First-principles data

## Sc2SnTe4 (space group Pnma), temperature: 300
Boltzmann equation in r2SCAN+rVV10 results
mean relative phonon linewidth at 300 K (BTE, r2SCAN): 9.89 %

## Cr2 Mg1 Se4 (space group C2/m, monoclinic), temperature: 300
Boltzmann equation in r2SCAN results
mean relative phonon linewidth at 300 K (BTE, r2SCAN): 1.24 %
wave-like tunneling fraction of the lattice thermal conductivity at 300 K from the Boltzmann transport equation with r2SCAN: 2.08 %

## Ge3 Te4 (space group R-3m, rhombohedral)
Boltzmann equation in r2SCAN+rVV10 results
mean relative phonon linewidth at 300 K (BTE, r2SCAN): 2.59 %

## Y2Ge2O7 (space group P43212), temperature: 300
Boltzmann equation in r2SCAN results
mean relative phonon linewidth at 300 K (BTE, r2SCAN): 1.92 %
wave-like tunneling fraction of the lattice thermal conductivity at 300 K from the Boltzmann transport equation with r2SCAN: 14.25 %